Simulation summary

quartz (SiO2) (space group P3_221), silicon-site technetium (Tc_Si), total magnetization (μB): 4 for q = -1, 3 for q = -2 | r²SCAN + one-dimensional multiphonon theory with HSE06 coupling (remark: the repulsion is overstated; depends on where the coupling is taken; such values missed their lab check badly, and real capture can be far faster) | direct multiphonon capture cross-section at 300 K (electron capture at charge -1): 1.3e-20 cm²
4H-SiC, nitrogen–sulfur defect pair (N_i–S_C), hexagonal C site, spin moment 1 μB in charge state 0 and 0 μB in charge state -1, metastable in charge state -1 | HISS + one-dimensional multiphonon theory with HSE06 coupling (remark: one charge is never the lowest (negative U); such values missed their lab check badly, and real capture can be far faster) | direct multiphonon capture cross-section at 300 K (electron capture at charge 0): 6.8e-15 cm²
monoclinic HfO2 (space group P21/c), Ti on Hf's site next to interstitial N, net spin 0 μB at charge +3 and 1 μB at charge +2, in a metastable form at charge +3 | HSE06 + one-dimensional multiphonon theory (remark: the host also self-traps holes; the repulsion is overstated; such values missed their lab check badly, and real capture can be far faster) | direct multiphonon capture cross-section at 300 K (hole capture at charge +2): 7.7e-21 cm² | direct multiphonon capture cross-section at 150 K (hole capture at charge +2): 2.4e-22 cm² | direct multiphonon capture cross-section at 450 K (hole capture at charge +2): 3.5e-20 cm² | direct multiphonon capture coefficient at 300 K (hole capture at charge +2): 5.1e-14 cm³/s | activation energy of the capture cross-section near 300 K (hole capture at charge +2): 0.11 eV
β-Si3N4, hydrogen–vacancy defect pair (H_i–V_N), on N bonded to 3 Si at 1.74 Å on average, magnetization 0 μB per cell at charge -2 and 1 μB per cell at charge -3 | HISS + one-dimensional multiphonon theory with HSE06 coupling (remark: the repulsion is overstated; such values missed their lab check badly, and real capture can be far faster) | direct multiphonon capture cross-section at 300 K (electron capture at charge -2): 9.8e-23 cm²
wurtzite GaN, vacancy–beryllium defect pair (V_Ga–Be_Ga), total magnetization (μB): 2 for q = -2, 1 for q = -3 | r²SCAN + one-dimensional multiphonon theory with HSE06 coupling (remark: the pair isn't bound at some charges; from an extrapolated curve; such values missed their lab check badly, and real capture can be far faster) | direct multiphonon capture cross-section at 300 K (electron capture at charge -2): 2e-20 cm²